Computed values

Compound, Symmetry, Case, Functional, Spin-orbit-corrected transition energy of the lowest dipole-allowed exciton [eV]
rhombohedral GaScZnO4, "R3m, rhombohedral", -, "derived from HSE06, and from the Bethe-Salpeter equation (on r²SCAN's bands, from G0W0's gap), with any spin-orbit correction", 4.46
monoclinic PdSeO4, "C2/c, monoclinic", -, "derived from HSE06+D3, and from the Bethe-Salpeter equation (on r²SCAN's bands, from G0W0's gap), with any spin-orbit correction", 3.11
beta-NaFeO2-type MgSiN2, -, -, "derived from the Bethe-Salpeter equation (on r²SCAN's bands, from G0W0's gap), with any spin-orbit correction", 6.54
monoclinic Te2O5, "P2_1, monoclinic", -, "derived from HSE06, and from the Bethe-Salpeter equation (on r²SCAN's bands, from G0W0's gap), with any spin-orbit correction", 3.73
monoclinic Ti2BaO5, "C2, monoclinic", -, "derived from HSE06, and from the Bethe-Salpeter equation (on r²SCAN's bands, from G0W0's gap), with any spin-orbit correction", 4.35
monoclinic HfGe2O6, "C2/c, monoclinic", -, "derived from HSE06, and from the Bethe-Salpeter equation (on r²SCAN's bands, from G0W0's gap), with any spin-orbit correction", 6.53
orthorhombic RbF·H2O, "Pnma, orthorhombic", -, "derived from HSE06, and from the Bethe-Salpeter equation (on r²SCAN's bands, from G0W0's gap), with any spin-orbit correction", 8.27
tetragonal NbBO4, "I4_1/amd, tetragonal", -, "derived from HSE06, and from the Bethe-Salpeter equation (on r²SCAN's bands, from G0W0's gap), with any spin-orbit correction", 3.87
PrGaO3, Pnma, -, "derived from HSE06, and from the Bethe-Salpeter equation (on r²SCAN's bands, from G0W0's gap), with any spin-orbit correction", 5.95
monoclinic SnSrGeO5, "C2/c, monoclinic", -, "derived from HSE06, and from the Bethe-Salpeter equation (on r²SCAN's bands, from G0W0's gap), with any spin-orbit correction", 5.19
monoclinic Zn3Ba2F10, "C2/m, monoclinic", -, "derived from HSE06, and from the Bethe-Salpeter equation (on r²SCAN's bands, from G0W0's gap), with any spin-orbit correction", 8.71
Ba2NdAlO5, P21, -, "derived from HSE06, and from the Bethe-Salpeter equation (on r²SCAN's bands, from G0W0's gap), with any spin-orbit correction", 5.44
Hf2TiO6, P42/mnm, -, "derived from HSE06, and from the Bethe-Salpeter equation (on r²SCAN's bands, from G0W0's gap), with any spin-orbit correction", 4.44
orthorhombic Ga4Ca3O9, "Cmm2, orthorhombic", -, "derived from HSE06, and from the Bethe-Salpeter equation (on r²SCAN's bands, from G0W0's gap), with any spin-orbit correction", 4.94
ferroelectric LiTaO3, R3c, -, "derived from HSE06, and from the Bethe-Salpeter equation (on r²SCAN's bands, from G0W0's gap), with any spin-orbit correction", 5.30
NaNdBr4, P-1, gap: G0W0, "derived from HSE06, and from the Bethe-Salpeter equation (on r²SCAN's bands, from G0W0's gap), with any spin-orbit correction", 5.21
monoclinic NdBrF2, "P2_1/m, monoclinic", gap: G0W0, "derived from HSE06, and from the Bethe-Salpeter equation (on r²SCAN's bands, from G0W0's gap), with any spin-orbit correction", 6.81